Simulation summary

Crystal, Case, Functional, Remark, BE(Cu 2p3/2) relative to the Fermi edge with single-line experimental calibration [eV], XPS chemical shift of Cu 2p3/2 from the substrate component [eV]
pristine copper (111) substrate, "surface Cu atom (bonded to 9 Cu, and to C of the adsorbate; 0.1 Å above the adsorbate-free surface's top heavy atom; Cu-Cu 2.50 to 2.59 Å, Cu-adsorbate C 2.40 Å; one of 2 alike) beside reacted Cr(CO)6 (split into C5CrO5 (on Cu) and CO (on Cu)), coverage = 1.14/nm2", RPBE ΔSCF on r2SCAN+rVV10 geometries, "its lab check passed, but had no case like this; other products may be lower", 932.66, -0.15